Calculated properties

Compound; Space group; System; Theory; Remark; Specific surface energy [J m⁻²]
tetragonal AlInSe2; I4/mcm; (100) facet; r²SCAN; perhaps lowered by a distortion; 0.18
orthorhombic Ba3Li4As4; Immm; (121) facet; r2SCAN+rVV10; -; 0.73
hexagonal AlMnSm3S7; P63; (11-21) facet; r²SCAN; may be polar; 0.76
ScZr4N4; I4/m; (110) surface; r²SCAN; -; 2.07